Calculations on dicesium disulfide (P41212) with r2SCAN+rVV10 yield an in-plane electron effective mass m*ab of 2.0 mₑ and an electron mass parallel to the c-axis of 2.6 mₑ.
Calculations on Ca3La3Ge4 (Amm2) with r²SCAN yield a Re(ε) at 633 nm of 8.2 and an imaginary part of the dielectric function at 633 nm of 18.
Calculations on V6CoPd (Pm-3) with r²SCAN yield a shear modulus G of 101 GPa, a Young's modulus (Y) of 261 GPa, a Poisson ratio (ν) of 0.29, a mass per unit volume of 7.51 g cm⁻³, an incompressibility K of 211 GPa and a universal anisotropy index (5G_V/GR + KV/KR − 6) of 0.34.
With r²SCAN, we obtain for FrMgAlF6 (Imma) a m*h,b of 8.9 mₑ, a hole effective mass along the c axis of 27 mₑ and a hole effective mass along the a axis of 43 mₑ.
Calculations on Co2GaSe4 (Fd-3m) with r²SCAN yield a shear modulus G of 39.0 GPa, a Young's modulus (Y) of 102 GPa, a Poisson ratio (ν) of 0.31, a mass per unit volume of 6.30 g cm⁻³, an incompressibility K of 89.5 GPa and a universal anisotropy index (5G_V/GR + KV/KR − 6) of 0.93.
Calculations on Sc6Mg2C (Fm-3m) with r²SCAN yield a Sc 3d orbital occupancy per atom of 1.9, an EF-referenced center of mass of the occupied Sc 3d partial DOS of -1.15 eV, a C 2p orbital occupancy per atom of 3.5 and an EF-referenced center of mass of the occupied C 2p partial DOS of -3.01 eV.
Calculations on TiNbO4 (Cm) with r2SCAN+U yield a m*h,b of 1.3 mₑ, a mh* along [101] of 1.6 mₑ and a m*h (12° off [10−1]) of 9.5 mₑ.
With r²SCAN, we obtain for Hf2ZrIrCu2Al3 (Amm2) a ρλ along the worst axis of 21.4 ×10⁻¹⁶ Ω m².
Calculations on LaPt2CuGa2 (Cmmm) with r²SCAN yield a D(EF) with spin-orbit interaction of 0.50 per eV per atom.
Calculations on Rb2AuGaCl6 (P1) with r2SCAN+rVV10 yield a ΔE_hull of 48 meV atom⁻¹, an energy of cohesion of 3.22 eV atom⁻¹, a mass per unit volume of 3.60 g cm⁻³ and a heat of formation with spin-orbit effects included of -1.572 eV atom⁻¹.
Calculations on BaZnMnSe3 (Cmcm) with r2SCAN+rVV10 yield a shear modulus G of 24.0 GPa, a Young's modulus (Y) of 61.6 GPa, a Poisson ratio (ν) of 0.28, a mass per unit volume of 5.57 g cm⁻³, an incompressibility K of 46.8 GPa and a universal anisotropy index (5G_V/GR + KV/KR − 6) of 0.67.
With r²SCAN, we obtain for Y4Mg3Ir2 (P2/m) a D(EF) with spin-orbit interaction of 0.71 per eV per atom and an E_coh with spin-orbit coupling of 4.28 eV atom⁻¹.
With HSE06, we obtain for C15H13BrO3S (P21) a theoretical minimum direct band gap of 2.52 eV and a theoretical band gap with SOC of 2.52 eV.
Calculations on La2CrIr3P4 (P-4m2) with r²SCAN yield a magnitude of the Cr spin magnetic moment with spin-orbit coupling of 2.89 μB.
Calculations on NaNpCl5 (C2/c) with r2SCAN+rVV10 yield a magnitude of the Np spin magnetic moment with spin-orbit coupling of 2.69 μB and a total spin magnetization with SOC of 2.87 μB per formula unit.
With r²SCAN, we obtain for Ni2PdGa2 (P4/mbm) an unsigned quadrupole coupling constant (QCC) of Pd of 56.3 MHz, a Pd NQR frequency ν_NQR (highest line) of 16.9 MHz, a Vzz at the Ga nucleus of -3.56 ×10²¹ V/m², a ηQ(Ga) of 0.94, an unsigned quadrupole coupling constant (QCC) of Ga of 14.7 MHz and a Ga NQR frequency ν_NQR (highest line) of 8.38 MHz.